Computed values

Calculations on an O atom (bonded to 1 In and 2 Ga; 3.75 Å from the defect) at interstitial H (charge +1; as a hydroxyl; nearest metals Ga at 2.5 Å, In at 2.8 Å, In at 2.9 Å, In at 3.0 Å and In at 3.0 Å) in a-InGaZnO4 at a low density of 4.75 g/cm³ with HSE06 on r2SCAN geometries (remark: such values missed their lab check; a learned potential made the glass; includes a lasting rearrangement of the glass) yield an electric quadrupole coupling constant C_Q of the O-17 nucleus of 5.25 MHz.